Computed values

Within r2SCAN, Ag3PSe4 in Pmn21, No. 31 is found to have a maximum thickness-mode coupling k_t² for longitudinal bulk acoustic waves of 2.1 %, a largest d_33 over all crystal orientations of 10.4 pC/N, a maximum longitudinal piezoelectric stress coefficient of 0.37 C/m2, a maximum effective transverse piezoelectric coefficient e31,f of 0.39 C/m2, a piezoelectric voltage coefficient g_33 along the direction of its maximum of 94.6 mV m/N and a maximum energy harvesting figure of merit e31,f²/ε of 1.4 GPa. Mg3CdS4 in Pmn21, No. 31 was studied in r²SCAN+rVV10, where its maximum thickness-mode coupling k_t² for longitudinal bulk acoustic waves equals 5.3 %, its largest d_33 over all crystal orientations equals 11.8 pC/N, its maximum longitudinal piezoelectric stress coefficient equals 0.57 C/m2, its maximum effective transverse piezoelectric coefficient e31,f equals 0.55 C/m2, its piezoelectric voltage coefficient g_33 along the direction of its maximum equals 160.6 mV m/N and its maximum energy harvesting figure of merit e31,f²/ε equals 4.5 GPa. Within r²SCAN+U, with HSE06's ε∞, LiNi2H3P4O14 in Cc, No. 9 is found to have a maximum thickness-mode coupling k_t² for longitudinal bulk acoustic waves of 5.1 %, a piezoelectric voltage coefficient g_33 along the direction of its maximum of 87.2 mV m/N, a maximum energy harvesting figure of merit e31,f²/ε of 0.8 GPa and a k²_max (thickness-shear mode) of 1.4 %. Within r²SCAN+rVV10, Li2ErCuBr6 in C2, No. 5 is found to have a maximum thickness-mode coupling k_t² for longitudinal bulk acoustic waves of 9.3 %, a largest d_33 over all crystal orientations of 26.3 pC/N, a maximum longitudinal piezoelectric stress coefficient of 0.43 C/m2, a maximum effective transverse piezoelectric coefficient e31,f of 0.30 C/m2, a piezoelectric voltage coefficient g_33 along the direction of its maximum of 331.6 mV m/N and a maximum energy harvesting figure of merit e31,f²/ε of 1.3 GPa. chromium(III) tantalate (CrTaO4) in I41md, No. 109 was studied in r²SCAN+rVV10, with HSE06's ε∞, where its maximum thickness-mode coupling k_t² for longitudinal bulk acoustic waves equals 0.2 %, its piezoelectric voltage coefficient g_33 along the direction of its maximum equals 7.0 mV m/N, its maximum energy harvesting figure of merit e31,f²/ε equals 0.8 GPa and its k²_max (thickness-shear mode) equals 0.6 %. Within r2SCAN, calcium zirconium trioxide (CaZrO3) in R3c, No. 161 is found to have a maximum thickness-mode coupling k_t² for longitudinal bulk acoustic waves of 7.9 %, a largest d_33 over all crystal orientations of 12.0 pC/N, a maximum longitudinal piezoelectric stress coefficient of 1.86 C/m2, a maximum effective transverse piezoelectric coefficient e31,f of 1.05 C/m2, a piezoelectric voltage coefficient g_33 along the direction of its maximum of 53.9 mV m/N and a maximum energy harvesting figure of merit e31,f²/ε of 5.2 GPa. chalcopyrite copper thiogallate was studied in r2SCAN, where its maximum thickness-mode coupling k_t² for longitudinal bulk acoustic waves equals 0.1 %, its largest d_33 over all crystal orientations equals 0.9 pC/N, its maximum longitudinal piezoelectric stress coefficient equals 0.09 C/m2, its maximum effective transverse piezoelectric coefficient e31,f equals 0.09 C/m2, its piezoelectric voltage coefficient g_33 along the direction of its maximum equals 10.0 mV m/N and its maximum energy harvesting figure of merit e31,f²/ε equals 0.1 GPa. K2TlGdI6 in C2, No. 5 was studied in r²SCAN+rVV10, with HSE06's ε∞, where its maximum thickness-mode coupling k_t² for longitudinal bulk acoustic waves equals 0.5 %, its piezoelectric voltage coefficient g_33 along the direction of its maximum equals 90.6 mV m/N, its maximum energy harvesting figure of merit e31,f²/ε equals 0.1 GPa and its k²_max (thickness-shear mode) equals 0.5 %.